Cd4ZnSTe4 in #8 / GLLB-SC / electron effective mass m*: 0.09 m_0
In4Cd3 in #166 / DFT (PBEsol) (remark: doubtful: it relaxed to a cell whose proportions differ from the given one's by over 8%) / density of states N(E) averaged over approximately EF ± 0.2 eV: 0.409 states/eV per atom
AtIBr2 in #36 / HSE06+D3 (remark: doubtful: it relaxed to a cell whose proportions differ from the given one's by over 8%) / mean atomic volume: 46.0 Å3/atom
VSn2O6 in #136, in the MoSn2O6 lattice / DFT (PBEsol) / maximum spin magnetic moment on a single atom: 0.964 μB / median photon energy of the optical transitions: 4.210 eV
α-TiAu, uniaxially strained by +1.6% along [001], zero transverse strain / PBEsol+DMFT / long-time d-shell moment in the paramagnet (maximum over sites): 0.113 μB / largest unscreened (instantaneous) d-shell local moment: 1.659 μB / mass enhancement m*/m: 1.153
GaBi in I4/m, at 3 GPa / r2SCAN meta-GGA / a-axis length: 11.12 Å / unit-cell parameter c: 3.198 Å / crystal density: 9.365 g/cm3 / ⟨dNN⟩: 2.861 Å / minimum first-shell distance around Bi: 2.953 Å / distance from bismuth to the furthest atom in its first coordination sphere: 3.792 Å
Ba3SnTe4 in #25 / DFT (PBEsol) (remark: doubtful) / mean clamped-ion dielectric constant: 8.771 / n∞ (orientational average): 2.962
Cd4SnSiO8 in #156 / SevenNet-l3i5+D3(BJ) (machine-learned potential) / modulus of rigidity (Hill average): 18.80 GPa / Young's modulus E in the Hill approximation: 52.84 GPa / c11: 99.93 GPa / c12: 76.99 GPa / c13: 79.68 GPa / c33: 211.5 GPa